First-principles data

We ran binary-encounter-Bethe (BEB) theory on Hartree-Fock orbitals with an ωB97M-V threshold on gaseous Ir(CO)(CNMe) (name: carbonyl(methyl isocyanide)iridium) (remark: not checked against measurements; Hartree-Fock's electronic state may differ from DFT's) and found that its ionization rate constant K$_{iz}$ for Maxwellian electrons at T$_{e}$ = 2 eV is 9.1e-16 m³/s, its ionization rate constant K$_{iz}$ for Maxwellian electrons at T$_{e}$ = 3 eV is 5.2e-15 m³/s, its ionization rate constant K$_{iz}$ for Maxwellian electrons at T$_{e}$ = 5 eV is 2.6e-14 m³/s and its ionization rate constant K$_{iz}$ for Maxwellian electrons at T$_{e}$ = 10 eV is 1.2e-13 m³/s.